Calculated properties

KMnW2O8 (C2/c, monoclinic) / r²SCAN / largest site-resolved magnetic moment: 3.23 Bohr magnetons / magnetisation μ_0M: 0.00 T / lowest energy among non-FM spin configurations, referenced to FM: -7 meV per magnetic atom
Al3TeS2 (Cm, monoclinic) / the study of doping limits (r2SCAN+rVV10, against HSE06's band edges) / p-type Fermi level limit above E_v: -0.21 eV / n-type Fermi-level pinning position below the conduction band edge: -0.55 eV / larger of the n-type and p-type doping limits: -0.21 eV
2H-gallium arsenide / HSE / calculated bandgap: 1.44 eV [measured: GaAs (sphalerite, F-43m): band gap 1.42 eV (298 K)]
Ta2WO8 (Cmmm, orthorhombic) / r²SCAN / net spin moment: 0.00 μ_B/atom
Bi20Se3 (P-3m1, trigonal) / r2SCAN+D4 / enthalpy of formation: -0.09 eV per atom
Ba2Nb4O7 (P4/mmm, tetragonal) / r²SCAN / volume per atom: 14.6 Å3/atom
Ba2PdH4(20-1) surface (P21/m, monoclinic) / r2SCAN+rVV10 / valence band maximum below the vacuum level: 2.55 eV
Be3Sb2 (Ia-3), no spin / r²SCAN / enthalpy of formation: 0.26 eV per atom
Na23AgSi12O36 (P1, triclinic) / HSE / calculated band-gap energy (incl. SOC): 4.75 eV / crystal density: 2.77 g/cc / decomposition energy ΔE_d (compound minus competing phases): 2 meV per atom
CoNiSi2 (R3, rhombohedral) / r²SCAN / shear elastic modulus: 101 GPa / Young's modulus E: 265 GPa
Mg5Cd7Sn12As24 (C2, monoclinic) / r2SCANh / enthalpy of formation: -0.30 eV per atom
Lu2Bi2Hf3O12 (P-1, triclinic) / HSE06 with spin-orbit coupling / calculated bandgap: 3.72 eV